Computed values

[r2SCAN on HSE06 geometries] hexagonal La2O3 [P-3m1], Sn on La's site, charge 0, spin 1/2, about C3v symmetry, nucleus: La with 7 O at 2.35 to 2.78 Å, 6.43 Å from the atom with the most spin (remark: this charge is never the stable one; the isotropic part lacks core polarization): isotropic part of the ¹³⁹La hyperfine tensor = 9.37 MHz, ¹³⁹La dipolar hyperfine term A_dip (A∥ = A_iso + 2A_dip) = 0.31 MHz
[r2SCAN+rVV10] Sb₂Te₃ [R3̄m], tetradymite structure, uniaxial tension along [21̄1̄0], other stresses relaxed: relative change in volume ΔV/V0 under 1% tensile strain = 0.4 %, relative change in volume ΔV/V0 under 2.5% tensile strain = 0.8 %, relative change in volume ΔV/V0 under 5% tensile strain = 1.4 %
[binary-encounter-Bethe (BEB) theory on Hartree-Fock orbitals with an ωB97M-V threshold] gaseous CrCp(NH2), name: amido(cyclopentadienyl)chromium (remark: not checked against measurements): total electron impact ionisation cross-section at 8 eV = 0.124 Å², total electron impact ionisation cross-section at 10 eV = 0.639 Å², total electron impact ionisation cross-section at 12 eV = 1.66 Å², total electron impact ionisation cross-section at 15 eV = 3.20 Å², total electron impact ionisation cross-section at 20 eV = 6.52 Å², total electron impact ionisation cross-section at 30 eV = 11.5 Å²
[transition-state theory on HSE06-D3(BJ)//r2SCAN+rVV10 with a ωB97M-V cluster correction] α-cristobalite SiO₂(101) with a single-silanol surface concentration of 4.9 × 10¹⁴ cm⁻², reaction O-SiHCl(OH)* + H2O → O-SiH(OH)2* + HCl (co-reactant's ligand exchange; following O-H* + SiHCl3 → O-SiHCl2* + HCl and then O-SiHCl2* + H2O → O-SiHCl(OH)* + HCl; the grafted Si is bonded to one O of the surface), slab area 1.63 nm² per cell (remark: r2SCAN+rVV10 missed its lab check on barriers; a higher saddle may lie on the way): log10(kf/s⁻¹) at 300 °C starting from the adsorbed pre-reaction complex = 2.7, log10(kf/s⁻¹) at 400 °C starting from the adsorbed pre-reaction complex = 4.0
[DD-RSH-CAM] rhombohedral TiBaO₃, Coᵢ defect (remark: a lower state may be missing; less sure for a partly filled d or f shell; an unsure finite-size correction; the carriers may be the host's own; a charge may not be stable; this method missed its lab check): transition level ε(3+/5+) measured from the VBM = 0.99 eV, transition level ε(3+/5+) measured down from the CBM = 4.20 eV
[r2SCAN meta-GGA] Mg interstitial in a-Si₄O₅N₂, mean over the most stable site of each cell (remark: not checked against measurements; a learned potential made the glass): transition level ε(0/2+) measured from the VBM = 1.81 eV
[ωB97M-V//ωB97X-D3(BJ)] the gas-phase ion-pair formation e⁻ + BMe2(CH2Ph) → BMe(CH2Ph)⁺ (rearranged) + CH3⁻ + e⁻ (remark: not checked against measurements): 0 K thermochemical limit for the reaction = 9.98 eV
[DD-PBE0 on r2SCAN geometries] an extra Ir atom in amorphous Ga2O3, mean over cells' lowest sites (remark: not checked against measurements; a learned potential made the glass; charge or spin leaves the guest in some cells; an electronic state is unsure; this method may prefer other sites): transition level ε(-/+) measured from the VBM = 4.33 eV
[ωB97M-V//ωB97X-D3(BJ)] gas-phase dissociative electron attachment e⁻ + MgCpPh → MgCp⁻ + Ph (remark: not checked against measurements): 0 K thermochemical limit for the reaction = 2.22 eV
[r2SCAN+rVV10 on rescaled r2SCAN geometries] MoP [P-6m2], C trapped at a vacancy of P, C next to 6 Mo, including the vacancy's formation, C taken from diamond, removed P referred to the pure element (remark: not checked against measurements): energy of solution ΔE_sol (ZPE not included) = 2.36 eV
[transition-state theory on r2SCAN+rVV10] amorphous GeS2, reaction S-S + H2 → S-H + H-S of one molecule with one S-S bond, at one 2.05 Å bond picked for a low transition state and as typical, with the attacked S bonded to 1 S and 1 Ge, and the leaving S to 1 S and 1 Ge at an angle of 100° to the bond (remark: not checked against measurements; a learned potential made the glass; other bonds change too; may be several orders of magnitude too high; no tunnelling or back reaction): log10 of the first-order rate constant in s⁻¹ at 25 °C for a molecule adjacent to the bond = -21.1
[r2SCAN meta-GGA] near-interface Si dangling bond (two O and one Ge back-bonds) at SiO₂/Ge(001), 1.1 Å into the amorphous SiO₂ from interface 2, EF at the VBM of Ge, vs. H₂ molecules (remark: one site in one model; not checked against measurements): formation energy of the charge state +1 defect from the hydrogen-passivated site = 0.44 eV, formation energy of the charge state -1 defect from the hydrogen-passivated site = 2.09 eV
[r2SCAN meta-GGA] zinc-blende ZnS, Vac_S defect, total spin moment of 1 μB in the +1 charge state and 0 μB in the 0 charge state (remark: one charge is never the lowest (negative U); such energies were too low in their lab check): photon energy of vertical emission on electron capture at charge +1, if radiative = 0.65 eV, vertical photoionization energy for hole emission from charge state +1 = 2.06 eV
[HSE06 hybrid DFT] wurtzite AlN [P63mc], Zn on Al's site next to Zn on Al's site, charge +1, spin 3/2, about Cs symmetry, nucleus: Al with 4 N at 1.86 to 1.89 Å, 1.89 Å from the atom with the most spin (remark: the isotropic part lacks core polarization): isotropic component of the aluminum-27 hyperfine interaction = -16.0 MHz, ²⁷Al dipolar hyperfine coupling b (A∥ = a_iso + 2b) = 0.51 MHz
[G0W0@ωB97X-D3(BJ)//ωB97X-D3(BJ)] gaseous PH2(CF3), name: (trifluoromethyl)phosphine (remark: not checked against measurements): binding energy of occupied level 8 counted down from the HOMO, degenerate levels counted once = 20.3 eV, binding energy of occupied level 9 counted down from the HOMO, degenerate levels counted once = 22.0 eV, binding energy of occupied level 10 counted down from the HOMO, degenerate levels counted once = 24.0 eV, binding energy of occupied level 11 counted down from the HOMO, degenerate levels counted once = 38.3 eV, binding energy of occupied level 12 counted down from the HOMO, degenerate levels counted once = 40.8 eV
[HSE06-D3(BJ) on r2SCAN+rVV10 geometries] MgBr₂ stacked on ZrSe₂ in parallel orientation, AbC CaB registry, site letters run upward, cations lowercase and anions uppercase, layers constrained to equal in-plane lattice constants (remark: not checked against measurements; sensitive to the layer spacing, which this method didn't relax): E_rel (reference: AbC AbC stacking) = 95.86 meV per unit cell
[r2SCAN+rVV10 on r2SCAN geometries] OH-bearing amorphous Al₂O₃ in reconstructed form, with HCl added at 0.9 per nm², recoil ejection of AlCl from the surface, kick along the outward normal to the group fragment of 1 Al and 1 Cl as a whole, which has 4 Al-O bonds to the surface and whose Al lies 2.50 Å below the highest atom, 1.11 nm² cell at 0 K (remark: not checked against measurements; a learned potential made the glass): frozen-atom removal energy (to take neutral fragment of 1 Al and 1 Cl far away with every atom frozen) = 12.71 eV
[PBEsol on r2SCAN+rVV10 geometries] free-standing ZrO₂ slab (parent phase: polar orthorhombic Pca21, orientation: (001), cation layers: 6), [001] polar axis, 1×2 in-plane cell, 2 × (OH⁻ added to the positive side, H⁺ to the negative side), 2 × Zr→Lu substitution and 1 × O vacancy in each 53 Å² cell, dopants at mid-thickness (remark: not checked against measurements; the doped film is only metastable; includes a rearrangement of a face; sensitive to the arrangement of H; its sign can depend on which middle layer the dopants took): doping-induced shift of the vacuum level at the positive polar face relative to that at the negative polar face = -1.30 eV
[r2SCAN meta-GGA] gallium zinc oxide (amorphous, 1 Ga per 5 Zn), O atom (bonded to 4 Zn; 3.41 Å from the defect) at an O vacancy (charge 0; the missing O was bonded to 4 Zn; nearest metals Zn at 1.5 Å, Zn at 1.7 Å, Zn at 2.4 Å, Zn at 2.9 Å and Zn at 3.0 Å) (remark: not checked against measurements; a learned potential made the glass; includes a lasting rearrangement of the glass; with the core hole its sign may differ): initial-state O 1s core-level shift (CLS) from the mean O binding energy in the defect-free film = -0.24 eV, initial-state O 1s core-level binding energy shift relative to the same atom in the defect-free structure = 0.06 eV
[r2SCAN meta-GGA] amorphous mixed oxide of indium, gallium and zinc in the atomic proportions 2:1:3, In atom (neighbours O at 2.08, 2.10, 2.15, 2.23, 2.25 and 2.43 Å; nearest metal Zn at 2.83 Å; 2.58 Å from the defect) at interstitial H (charge +1; as a hydroxyl; nearest metals In at 2.6 Å, Ga at 2.6 Å, In at 2.7 Å, In at 3.1 Å and In at 3.2 Å) (remark: not checked against measurements; a learned potential made the glass; includes a lasting rearrangement of the glass; without the cell's charged background, about 0.2 eV higher per unit of positive charge; with the core hole its sign may differ): initial-state In 1s core-level shift (CLS) from the mean In binding energy in the defect-free film = -0.02 eV, initial-state In 1s core-level binding energy shift relative to the same atom in the defect-free structure = -0.33 eV
[DD-PBE0 on HSE06 geometries] wurtzite GaN [P63mc], Mn on Ga's site next to Si on Ga's site, charge +1, spin 2, about Cs symmetry, nucleus: Si with 4 N at 1.75 to 1.79 Å, part of the defect, 3.2 Å from the atom with the most spin: Voronoi spin population of the atom = 0.009 electrons
[rev-vdW-DF2] Co_4 on hydroxylated monoclinic HfO₂(1̄11) (2.3 terminal, 2.3 bridging OH per nm²), most favorable adsorption geometry found, cluster unreacted with the surface (remark: the same calculation in r2SCAN+rVV10 missed its lab check; rests on an intact structure that is metastable against reacting with the surface): energy required to detach a single atom from the cluster onto the bare surface as an isolated adatom = 1.13 eV
[r2SCAN meta-GGA] amorphous InGaZnO₄ with a low mass density of 5.24 g cm⁻³, O atom (bonded to 3 Zn; 3.00 Å from the defect) at an O vacancy with one H 3.7 Å away (charge -1; as H on metal; the missing O was bonded to 1 In and 2 Zn; the metals nearest to the vacant site are In at 1.7 Å, Zn at 1.8 Å, Zn at 1.9 Å, Zn at 2.5 Å and Zn at 3.2 Å) (remark: not checked against measurements; a learned potential made the glass; metals trap two of the electrons, and in HSE06 such forms are almost never as stable as charge +1; without the cell's charged background, about 0.2 eV higher per unit of positive charge; with the core hole its sign may differ): initial-state O 1s core-level shift (CLS) from the mean O binding energy in the defect-free film = -0.49 eV, initial-state O 1s core-level binding energy shift relative to the same atom in the defect-free structure = 0.18 eV
[optB88-vdW on rev-vdW-DF2 geometries] clean Ir(111), ordered monolayer of the thiol C11H24S (R-SH → RS* + ½ H2, R = undecyl) (remark: this kind of calculation missed its lab check): packing density with the lowest energy per molecule among 3.93, 4.49 and 5.24 = 3.93 molecules/nm²